Computed values

| formula | space group | case | functional | surface energy γ [J/m²] |
|---|---|---|---|---|
| CaCoSi2 | Cmcm | (131) face, spin-restricted | r²SCAN | 1.23 |
| Y2Ir2Si | C2/c | (100) face | r²SCAN | 1.54 |
| Y5V2O12 | P-1 | (10-1) face | r2SCAN+U | 0.98 |
| Fe3Co7 | P4/mmm | (110) face | r²SCAN | 2.61 |